DFT results

| crystal | space group | system | theory | remark | smallest eigenvalue of the on-site force-constant matrix of Re [eV/Å²] | intermediate principal on-site spring constant k_mid of rhenium [eV/Å²] | largest eigenvalue of the on-site force-constant matrix of Re [eV/Å²] |
|---|---|---|---|---|---|---|---|
| wurtzite GaN | P63mc | Re on Ga's site, charge +2, 2 unpaired electrons | DFT (PBEsol) | from a small supercell, whose images affect the defect strongly | 26.2 | 30.8 | 30.8 |